r2SCAN meta-GGA predicts that CsIr2O6 [Fd-3m] (remark: the magnetic order is undecided) has a maximum magnetic moment on an individual atom of 0.42 Bohr magnetons, a volume magnetization μ0M of 0.00 T, an abs(P(EF)) of 0.00 % and an energy change from FM to the most stable non-FM ordering of -2 meV per magnetic atom.

r²SCAN+rVV10 predicts that CsCrTe [P4/nmm] has a formation energy of -0.63 eV per atom.

r2SCAN meta-GGA predicts that Co4NbTe4 [I4/m] (nonmagnetic calculation) has a formation energy of 0.04 eV per atom.

r2SCAN meta-GGA predicts that Zn3TeSe2 [P3m1] has a formation energy of -0.73 eV per atom.

r2SCAN meta-GGA predicts that LiCuMgSiSe2S2 [P-42_1m] has a shear modulus G of 22 GPa and a Young's modulus of elasticity of 57 GPa.

DD-RSH-CAM with spin-orbit coupling gives Zn4TiW3O12 [Cm] a calculated difference between the lowest direct and fundamental band gaps (E_dir − Eg) in DD-RSH-CAM of 0.07 eV.

r2SCAN meta-GGA predicts that a (211) slab of RhAlGe [F-43m] has a surface energy of 1.31 J/m2.

r²SCAN+rVV10 gives a (302) slab of NaAgMgSnO4 [P2_1/c] a surface energy of 1.15 J/m2.